HSE06 on r²SCAN geometries predicts that the threading screw dislocation (TSD) in hexagonal ZnO (P6₃mc, no. 186) (screw dislocation, b = [0001], line parallel to b, lowest-energy core configuration found, dipole cell with cores 19 Å apart) (remark: not checked against measurements; the double 6 ring is named only for its starting structure) has a line energy (core and elastic parts) of 1.840 eV/Å.
dielectric-dependent r²SCAN hybrid on r²SCAN geometries gives the intrinsic Frank partial in cubic BAs (F-43m, no. 216) (b = 1/3⟨111⟩, line direction ⟨110⟩, stacking fault on (111), lowest-energy core structure found, dislocation dipole array with core separation 14 Å) (remark: not checked against measurements; a split core, whose energy depends on the cell) a line energy (core, elastic and stacking fault parts, mean of the As and B cores) of 1.600 eV/Å.